An In atom (neighbours O at 2.01, 2.11, 2.17, 2.19 and 2.20 Å; nearest metal In at 3.13 Å; 2.55 Å from the defect) at interstitial H (charge +1; as a hydroxyl; nearest metals In at 2.5 Å, Zn at 2.6 Å, In at 2.6 Å, Zn at 2.7 Å and Ga at 2.9 Å) in low-density a-InGaZnO4 model with ρ = 5.53 g·cm⁻³ was studied in r²SCAN ΔSCF (remark: not checked against measurements; a learned potential made the glass; includes a lasting rearrangement of the glass; without the cell's charged background, about 0.2 eV higher per unit of positive charge), where its In 3d core-level shift (CLS) from the mean In binding energy in the pristine film equals 0.23 eV. Within r²SCAN ΔSCF, substitutional tellurium on the oxygen site in c-In2O3 (charge +2, atom: In with 4 O at 2.05 to 2.17 Å and 1 Te at 2.60 Å, 2.6 Å from the defect) (remark: such values missed their lab check, which had only other elements) is found to have an indium 3d core-electron binding energy minus its value at the same site in the defect-free lattice of 1.01 eV, an In 3d binding energy minus its site-averaged value in the defect-free lattice of 1.02 eV, an initial-state contribution to the In 3d core-level shift relative to the same site in the perfect crystal of 1.36 eV and a final-state relaxation contribution to the In 3d BE shift from the perfect-lattice value at the same site of -0.35 eV. An In atom (bonded to 6 O at 2.12 to 2.41 Å; 6.0 Å into the amorphous InGaZn4O7 from the interface) in a stack of bilayer of a-HfO2 on top of a-InGaZn4O7 was studied in PBEsol ΔSCF on HSE06 geometries (remark: atoms' shifts narrowly missed their lab check; one small model of the interface), where its core-level shift (CLS) of In 3d from its mean binding energy at interior sites of the amorphous InGaZn4O7 equals 0.20 eV, its In 3d binding-energy shift in the initial-state approximation, referenced to the mean line inside the amorphous InGaZn4O7 layer equals 0.23 eV and its electronic relaxation contribution to the In 3d BE shift from the average over interior indium atoms of the amorphous InGaZn4O7 equals -0.03 eV. Within LAK ΔSCF on r²SCAN geometries, the metal atom (of those within 4 Å) whose 1s level changes most at interstitial H (charge +1) in amorphous phase of In-Ga-Zn-O with 5:1:3 cation stoichiometry (remark: not checked against measurements; a learned potential made the glass; without the cell's charged background, about 0.2 eV higher per unit of positive charge; some sites include a lasting rearrangement of the glass) is found to have a site-averaged In 3d CLS (8 In sites, site BE minus mean In BE in the defect-free film) of 0.30 eV, a lowest In 3d binding energy shift among 8 In sites with respect to the In average in the defect-free film of -0.12 eV, a shift in In 3d core-electron binding energy (ΔCEBE) from the In average of the film without defects, maximum of 8 indium sites of 0.84 eV, a ΔE_B(In 3d) relative to the In average in the defect-free film (mean of the 5 sites coordinated to 5 O) of 0.33 eV and a ΔE_B(In 3d) relative to the In average in the defect-free film (mean of the 3 sites coordinated to 6 O) of 0.24 eV. An In atom (neighbours O at 2.05, 2.06, 2.10, 2.26 and 2.27 Å; nearest metal Ga at 3.20 Å) in amorphous phase of In-Ga-Zn-O with 2:1:1 cation stoichiometry (melt-quench model no. 1, without defects) was studied in HSE06 ΔSCF on r²SCAN geometries (remark: not checked against measurements; a learned potential made the glass), where its In 3d core-level shift (CLS) from the mean In binding energy in the pristine film equals 0.15 eV. The metal atom (of those within 4 Å) whose 1s level changes most at an O vacancy (charge +2) in amorphous phase of In-Ga-Zn-O with 3:1:1 cation stoichiometry was studied in r²SCAN ΔSCF (remark: not checked against measurements; a learned potential made the glass; without the cell's charged background, about 0.2 eV higher per unit of positive charge; some sites aren't minima in HSE06; some sites include a lasting rearrangement of the glass), where its site-averaged In 3d CLS (10 In sites, site BE minus mean In BE in the defect-free film) equals 0.41 eV, its lowest In 3d binding energy shift among 10 In sites with respect to the In average in the defect-free film equals 0.08 eV, its shift in In 3d core-electron binding energy (ΔCEBE) from the In average of the film without defects, maximum of 10 indium sites equals 0.79 eV, its ΔE_B(In 3d) relative to the In average in the defect-free film (mean of the 3 sites coordinated to 4 O) equals 0.64 eV and its ΔE_B(In 3d) relative to the In average in the defect-free film (mean of the 7 sites coordinated to 5 O) equals 0.31 eV. An In atom (bonded to 5 O at 1.98 to 2.24 Å; 2.9 Å from the defect's centre; 0.2 Å into the amorphous SiO2 from the interface) at an O vacancy with added H (charge +1; 0.4 Å into the amorphous SiO2 from the interface) in a stack of amorphous SiO2 on amorphous InGaZnO4 was studied in PBEsol ΔSCF on HSE06 geometries (remark: atoms' shifts narrowly missed their lab check; one small model of the interface; includes this model's interface dipole), where its In 3d binding energy shift relative to the average inside the defect-free amorphous InGaZnO4 equals 0.82 eV, its ΔE_init(In 3d) relative to the mean binding energy inside defect-free a-InGaZnO4 equals 0.61 eV and its core-hole relaxation contribution to the In 3d chemical shift vs. the defect-free a-InGaZnO4 interior average equals 0.21 eV. An In atom (with a share of the trapped electrons; neighbours O at 2.14, 2.27, 2.34 and 2.42 Å; nearest metal Zn at 2.84 Å; 1.57 Å from the defect) at an O vacancy holding one H (charge -1; as H on metal; the missing O was bonded to 2 In and 2 Zn; nearest metals In at 1.6 Å, In at 1.9 Å, In at 2.5 Å, Zn at 2.5 Å and Zn at 2.8 Å) in amorphous phase of In-Ga-Zn-O with 5:1:6 cation stoichiometry was studied in LAK ΔSCF on r²SCAN geometries (remark: not checked against measurements; a learned potential made the glass; it may ionize in a larger cell; metals trap two of the electrons, and in HSE06 such forms are almost never as stable as charge +1; includes a lasting rearrangement of the glass; without the cell's charged background, about 0.2 eV higher per unit of positive charge), where its In 3d core-level shift (CLS) from the mean In binding energy in the pristine film equals -0.02 eV. Antisite phosphorus on the indium sublattice in zincblende InP (charge 0, atom: In with 4 P at 2.52 to 2.58 Å, 4.1 Å from the defect) was studied in r²SCAN ΔSCF (remark: such values missed their lab check, which had only other elements; one k-point can split like atoms by about 0.3 eV), where its In 3d binding energy shift with respect to the pristine bulk equals -0.25 eV, its initial-state contribution to the In 3d core-level shift relative to the perfect crystal equals -0.25 eV and its ΔE_B(In 3d) due to final-state effects (vs. the pristine host) equals 0.00 eV. An In atom (neighbours O at 2.04, 2.05, 2.09, 2.13 and 2.21 Å; nearest metal Ga at 2.99 Å; 3.76 Å from the defect) at an O vacancy (charge +2; the missing O was bonded to 4 In; nearest metals In at 2.2 Å, In at 2.2 Å, In at 2.7 Å, In at 3.4 Å and In at 3.7 Å) in amorphous In-Ga-Zn oxide (In:Ga:Zn = 4:1:1) was studied in HSE06 ΔSCF on r²SCAN geometries (remark: not checked against measurements; a learned potential made the glass; includes a lasting rearrangement of the glass; without the cell's charged background, about 0.2 eV higher per unit of positive charge), where its In 3d core-level shift (CLS) from the mean In binding energy in the pristine film equals -0.66 eV. An In atom (neighbours O at 2.17, 2.19, 2.22, 2.24, 2.24 and 2.25 Å; nearest metal Ga at 2.93 Å; 2.3 Å from the defect) at interstitial H (charge +1; as a hydroxyl; nearest metals In at 2.3 Å, Ga at 2.6 Å, In at 2.6 Å, In at 2.7 Å and Ga at 2.9 Å) in amorphous phase of In-Ga-Zn-O with 2:2:1 cation stoichiometry was studied in HSE06 ΔSCF on r²SCAN geometries (remark: not checked against measurements; a learned potential made the glass; without the cell's charged background, about 0.2 eV higher per unit of positive charge), where its In 3d core-level shift (CLS) from the mean In binding energy in the pristine film equals 0.42 eV. An In atom (with a share of the trapped electrons; neighbours O at 2.09, 2.17, 2.31, 2.42 and 2.45 Å; nearest metal In at 3.03 Å; 1.65 Å from the defect) at an O vacancy (charge 0; the missing O was bonded to 2 In and 1 Ga; nearest metals In at 1.5 Å, In at 1.6 Å, Ga at 2.9 Å, Ga at 3.1 Å and In at 3.4 Å) in amorphous In-Ga-Zn oxide (In:Ga:Zn = 3:1:2) was studied in HSE06 ΔSCF on r²SCAN geometries (remark: not checked against measurements; a learned potential made the glass; it may ionize in a larger cell; includes a lasting rearrangement of the glass), where its In 3d core-level shift (CLS) from the mean In binding energy in the pristine film equals -0.37 eV.